Simulation summary

trigonal Sr₂CaBi₂ [No. 164], (0001) slab, outermost layer Sr, subsurface Bi, from the bulk band edges by HSE → electron affinity 2.43 eV
CdBeTe2 [I-42d], (101) surface, ending in half a plane of Te over Cd, from the bulk band edges by r2SCAN+rVV10 → electron affinity 2.75 eV
columbite-type NiV₂O₆, (100) slab, outermost layer O, subsurface V, from the bulk band edges by HSE → electron affinity 5.38 eV
LaInPO [R-3m], (01-12) surface, ending in In over P, from the bulk band edges by HSE → electron affinity 1.98 eV
Co(C4H6N8)(N3)2 [P-1], (01-1) surface, ending in HN3 over CHN3, from the bulk band edges by r2SCAN+rVV10 → electron affinity 3.74 eV
monoclinic Ba₂NbN₃ [No. 15], (010) slab, outermost layer 2 Ba, subsurface 2 N, 2 Ba and 2 N, from the bulk band edges by HSE → electron affinity -0.27 eV
monoclinic Na₂UTe₂O₁₀ [No. 12], (100) slab, outermost layer Na, subsurface O, from the bulk band edges by r²SCAN → electron affinity 3.11 eV
monoclinic La₁₅GdO₂₄ [No. 5], (001) slab, outermost layer La₃GdO₆, subsurface LaO₂, from the bulk band edges by HSE → electron affinity 0.17 eV